DFT (r2SCAN) run on MgTaN2 in I41/amd, (001) surface finished: specific surface energy = 1.34 J/m2